At the PBEsol level, a neutral Ni vacancy defect (Vac$_{Ni}$) in tetragonal MnPdNi$_2$ (space group P4/mmm, #123) (calculated in a cell of 32 atoms) shows a mean outward displacement of first-shell atoms from the defect site of -0.010 angstrom and a maximum atomic displacement in the host lattice of 0.057 angstrom.
According to r²SCAN+SOC, monoclinic Tl$_2$Cu$_2$ZrS$_4$ (space group C2/m, #12) (remark: doubtful) has an orientationally averaged effective hole mass (harmonic average) of 0.986 m0.
According to HSE06, a (100) slab of tetragonal EuNiGe$_3$ (space group I4mm, #107) (8.6 Å thin film) has a N(E) within ~0.2 eV of E$_F$ of 0.352 states/eV per atom, a spin polarization ratio near the Fermi energy of 12.83 % and a maximum site-projected spin moment of 6.931 μ_B.
According to LDA, a neutral Se vacancy defect (Vac$_{Se}$) (site 1 of 7) in trigonal ordered CdS$_{0.125}$Se$_{0.875}$ (space group P3m1, #156) (supercell size: 48 atoms, reference: pure elements) (remark: doubtful: it includes the strain energy of another functional's geometry) has an energy of formation of 3.20 eV.
At the r²SCAN+D3(BJ) level, the (10-10) surface of PdAg3 (space group P63/mmc) (9.8 Å film) shows an E$_{vac}$ − E$_F$ of 4.49 eV.
According to r²SCAN+SOC, a (10$\bar{1}$0) slab of trigonal Sc$_2$ZrN$_3$ (space group P$\bar{3}$m1, #164) (8.3 Å thin film) (remark: doubtful: it includes the strain energy of another functional's geometry) has an E$_{surf}$ of 2.89 J/m^2.
According to PBEsol, the (100) surface of NdCuGa3 (space group I4mm) (4.2 Å film) (remark: doubtful) has a N(E) within ~0.2 eV of E$_F$ of 1.568 states/eV per atom.
At the r2SCAN level, a neutral Al vacancy in Ba3Au4Al4 (space group I-42m) (33-atom cell, from the pure elements) shows an energy of formation of 0.52 eV.
At the MACE-MPA-0 (machine-learned potential) level, cubic MnZnGa$_4$O$_8$ (space group F$\bar{4}$3m, #216) shows a volume per atom of 11.1 A^3/atom.
According to PBEsol, a neutral Al vacancy (site 2 of 3) in FeCo4Al5 (space group P4/mmm) (40-atom cell) has a N(E) within ~0.4 eV of E$_F$ of 0.577 states/eV per atom, a spin polarization ratio near the Fermi energy of -26.33 %, a net spin magnetic moment per cell of 4.492 μ_B and a maximum site-projected spin moment of 1.257 μ_B.
According to PBEsol, the (110) surface of Ta2WMn (space group P4/mmm) (8.8 Å film) has a mean nearest-neighbor separation of 2.600 angstrom, a film thickness (nucleus to nucleus) of 6.601 angstrom and a closest atom–atom distance of 2.490 angstrom.
At the r2SCAN level, Ti substituting for Ta (Ti$_{Ta}$) in tetragonal Ta$_2$VRh (space group P4$_2$/mmc, #131) (site fraction 1/16) shows a N(E) within ~0.4 eV of E$_F$ of 0.774 states/eV per atom.
At the HSE06 level, a two-dimensional crystal of monoclinic PbGe$_2$Br$_6$ (space group C2/m, #12) (layer number N = 1) shows a calculated bandgap energy of 3.19 eV.
According to PBEsol, Si substituting for P (site 1 of 2) in Al3P2Sb (space group P3m1) (1 in 18) (remark: doubtful) has a substitution energy of 1.38 eV.
According to r²SCAN+SOC, a (0001) slab of rhombohedral Mg$_4$IrCu$_2$ (space group R$\bar{3}$m, #166) (7.0 Å thin film) has an E$_{vac}$ − E$_F$ of 3.30 eV.
At the M06-SX level, Sb substituting for Ag in chalcopyrite AgAlS2 (space group I-42d) (1 in 10) shows a calculated largest energy gap near the Fermi level of 1.915 eV and a calculated energy gap between occupied and unoccupied states of 1.915 eV. As measured, undoped AgAlS2 (chalcopyrite, I-42d) has a band gap of 3.13 eV.
At the HSE06 level, V4O2H7F (space group P1) shows a net magnetic moment μ of 0.57 μB/atom.
According to BEEF-vdW, a neutral interstitial B atom (B$_{i}$) in tetragonal Mg$_4$Au$_5$Al (space group P4/mmm, #123) (supercell size: 40 atoms, reference: pure elements) (remark: doubtful: it includes the strain energy of another functional's geometry) has an energy of formation of 2.61 eV.
According to r2SCAN, a neutral Y-on-Sn antisite (Y$_{Sn}$) (12-fold site) in tetragonal Y$_2$Sn$_3$Sb (space group I4$_1$/amd, #141) (calculated in a cell of 24 atoms) has a N(E) within ~0.4 eV of E$_F$ of 0.433 states/eV per atom.
At the r2SCAN level, triclinic ordered OsAl$_{0.5}$In$_{0.5}$O$_4$ (space group P$\bar{1}$, #2) shows an avg. distance from In to its 6 NNs of 2.142 angstrom.
According to HSE06, monoclinic ordered Cs$_{0.5}$K$_{2.5}$H$_2$F (space group C2/m, #12) has a heat of formation of -1.05 eV per atom.
According to PBEsol, a neutral Pt interstitial (Pt$_{i}$) in rhombohedral MgLaPt$_4$Al$_2$ (space group R$\bar{3}$m, #166) (supercell size: 32 atoms, reference: pure elements) has an energy of formation of 0.53 eV.
At the HSE03 level, a neutral Pd vacancy defect (Vac$_{Pd}$) (next to 3 Ag, 6 Pd and 5 Sc) in rhombohedral Sc$_3$Pd$_4$Ag (space group R$\bar{3}$m, #166) (calculated in a cell of 32 atoms) shows a N(E) within ~0.4 eV of E$_F$ of 0.496 states/eV per atom.
At the PBEsol level, a (110) slab of tetragonal Fe$_2$Ni$_3$Cu (space group P4/mmm, #123) (7.0 Å thin film) shows a N(E) within ~0.2 eV of E$_F$ of 1.034 states/eV per atom, a spin polarization ratio near the Fermi energy of -63.15 % and a maximum site-projected spin moment of 2.936 μ_B.